With LDA+U, we obtain for cubic ordered SrZr0.5Hf0.5O3 (#225) (on the lattice of Sr2ZrTiO6) an electron effective mass of 0.44 electron masses.
With DFT (LDA), we obtain for monoclinic CCl3F3Si (#12) an electron effective mass of 2.33 electron masses.
Calculations on trigonal MgCdZn4Se6 (magnesium cadmium zinc selenide) (#156) with WC yield an electron effective mass of 0.10 electron masses.
With DFT (r2SCAN), we obtain for monoclinic C10H8I2N2Pt (#15) (at 2 GPa) (remark: doubtful) an electron effective mass of 2.49 electron masses.
With PBEsol+SOC, we obtain for cubic KPbF3 (potassium lead fluoride) (#221) an electron effective mass of 0.39 electron masses.
With DFT (LDA), we obtain for monoclinic Ag2HgSiSeTe3 (#8) (remark: doubtful: the gap is so narrow that the bands may be inverted) an electron effective mass of 0.07 electron masses.
With GLLB-SC, we obtain for orthorhombic PbZn3SSe3 (#25) (+1.5% uniaxial strain along [010]) an electron effective mass of 0.30 electron masses.
With GLLB-SC, we obtain for cubic TiRuAl2 intermetallic (#216) (+2.25% biaxial strain in the (111) plane) an electron effective mass of 0.43 electron masses.
Calculations on an isolated sheet of ScSb3Se4Te2 (+1% uniaxial strain in its plane, at right angles to a shortest lattice vector) with LAK yield an electron effective mass of 0.22 electron masses.
With DFT-PBEsol, we obtain for BaSrTiSe4 (P21/m) an electron effective mass of 1.02 electron masses.
Calculations on tetragonal Sc2S2Te (#139) with r²SCAN+rVV10 (remark: doubtful) yield an electron effective mass of 0.28 electron masses.
Calculations on rhombohedral ordered Cd0.75Mg0.25S0.5Te0.5 (#160) with hybrid DFT (HSE06) yield an electron effective mass of 0.16 electron masses.
Calculations on triclinic C4H8N10O8 (#2) (+1.6% biaxial strain in the (010) plane) with rVV10 (remark: doubtful) yield an electron effective mass of 4.46 electron masses.
With DFT-PBEsol, we obtain for rhombohedral CdHfF6 (cadmium hafnium fluoride) (#148) an electron effective mass of 0.62 electron masses.
Calculations on triclinic C6H6BIO2 (#2) (at 1.5 GPa) with rVV10 yield an electron effective mass of 1.68 electron masses.
With rVV10, we obtain for C13H10N4O5 (C2) (remark: doubtful) an electron effective mass of 3.79 electron masses.
With DFT-PBEsol, we obtain for cubic CaSiO3 perovskite (#221) (at 9 GPa) an electron effective mass of 0.41 electron masses.
With DFT-PBEsol, we obtain for monoclinic Rb2Na2AuBr2Cl (#10) an electron effective mass of 0.45 electron masses.
Calculations on MgAg2SiTe3S (P1) with hybrid DFT (HSE06) yield an electron effective mass of 0.18 electron masses.
Calculations on cubic Pb2SnTiO6 (lead tin titanium oxide) (#225) (+0.75% biaxial strain in the (001) plane) with DFT-PBEsol yield an electron effective mass of 0.27 electron masses.
With SCAN, we obtain for orthorhombic InBPAs (#31) an electron effective mass of 0.34 electron masses.
Calculations on anorpiment (As2S3) (at 1 GPa) with PBEsol+D3(BJ) (remark: doubtful: it relaxed to a cell whose proportions differ from the given one's by over 8%) yield an electron effective mass of 0.42 electron masses.
With DFT (r2SCAN), we obtain for rhombohedral Hf3Si4C7 (#160) (remark: doubtful) an electron effective mass of 0.65 electron masses.
With DFT (LDA), we obtain for Li2SnGeS4 (Cm) (remark: doubtful) an electron effective mass of 0.31 electron masses.
Calculations on tetragonal ordered Ga2CS0.5Se0.5 (#82) with M06-SX yield an electron effective mass of 0.30 electron masses.
With HSE03, we obtain for orthorhombic CFN (#44) an electron effective mass of 0.78 electron masses.
Calculations on HfGeO4 (I-4m2) with mBJ yield an electron effective mass of 0.63 electron masses.
Calculations on orthorhombic ordered CsMg0.5Cd0.5Sb0.75As0.25 (#42) (at 1 GPa) with DFT-PBEsol (remark: doubtful: the gap is so narrow that the bands may be inverted) yield an electron effective mass of 0.19 electron masses.
Calculations on tetragonal ScN (scandium nitride) (#136) with DFT-PBEsol yield an electron effective mass of 0.53 electron masses.
Calculations on orthorhombic BAlN2 (#29) (+3% biaxial strain in the (001) plane) with DFT (LDA) yield an electron effective mass of 0.64 electron masses.
Calculations on orthorhombic ordered Cd0.5Mg0.5Se0.5Te0.5 (#31) (on the lattice of HgMgSeTe) with LMBJ yield an electron effective mass of 0.21 electron masses.
Calculations on rhombohedral Sr2AsCl (#166) with DFT (LDA) yield an electron effective mass of 0.24 electron masses.